Computed values

Compound & Space group & Functional & States at the Fermi level [per eV per atom] \\
\hline
ordered BiSb0.5As1.5 & Pmmn, no. 59 & r²SCAN+rVV10 & 0.13 \\
FeMo2Te4 & P1, no. 1 & r²SCAN+rVV10 & 0.15 \\
CsCl-type ZrOs & - & r2SCAN meta-GGA & 0.18 \\
Ca2MnPt7P3 & I-4m2, no. 119 & r2SCAN meta-GGA & 0.31 \\
ThRu3C & Pm-3m, no. 221 & r2SCAN meta-GGA & 0.38 \\
Sr2NbO4 & I4/mmm, no. 139 & r2SCAN meta-GGA & 0.24 \\
SrNiGe & Pnma, no. 62 & r2SCAN meta-GGA & 0.54 \\
Sc2AgIn3 & Pmm2, no. 25 & r2SCAN meta-GGA & 0.56 \\
Zr2Ti3Rh & R-3m, no. 166 & r2SCAN meta-GGA & 1.13 \\
Zr6CN2 & P-31m, no. 162 & r2SCAN meta-GGA & 0.50 \\
RuAu3Zn6 & P2_1/m, no. 11 & r2SCAN meta-GGA & 0.31 \\
Ti2Ni3Sn2 & R3m, no. 160 & r2SCAN meta-GGA & 0.49 \\
CaLaNiO4 & I4mm & r²SCAN+U & 0.12 \\
BaCu2Sn2 & C2/m, no. 12 & r2SCAN meta-GGA & 0.41 \\
CrIr5 & Cmmm & r2SCAN meta-GGA & 0.75 \\
Hf2CoRu5B2 & P4/mbm & r2SCAN meta-GGA & 0.40 \\
La4Rh3Au & Pmm2, no. 25 & r2SCAN meta-GGA & 0.58 \\
Ti5Si3 & I4/mcm & r2SCAN meta-GGA & 0.68 \\
Ba2Zn4GaSi3 & P-4m2 & r2SCAN meta-GGA & 0.26 \\
SmMgPt & P-62m, no. 189 & r2SCAN meta-GGA & 0.81 \\
Sc4Pt2Ag & R-3m, no. 166 & r2SCAN meta-GGA & 0.72 \\
Sc3Ru3As2P & P-62m & r2SCAN meta-GGA & 0.30 \\
CaLaRhPd & Amm2 & r2SCAN meta-GGA & 0.17 \\
BaV2SbO8 & P-3, no. 147 & r²SCAN+U & 0.20 \\